Calculated properties

LDA gives polar orthorhombic Hf0.5Zr0.5O2 (space group 29) with a cation-site Ti fraction of 6.25% (film orientation (001), -1% biaxial strain, Hf15Zr15Ti2O64 simulation cell, one quasi-random structure) (remark: not checked against measurements) an average clamped static dielectric constant of 23.5, a κ along the surface normal of the film (static, fixed strain) of 23.9, an orientationally averaged ε_∞ of 5.48, a static relative permittivity ε_r along the long axis a at constant strain of 20.8, an ε_b at fixed strain (static) of 25.8 and a clamped static relative permittivity along the polar axis c of 23.9.
r2SCAN + SOC predicts that SrPdTl2 (Cmcm, orthorhombic) (r2SCAN cell and atomic positions, with b > c > a) has a specific Sharvin conductance, (111) plane of 0.439 ×10¹⁵ S/m².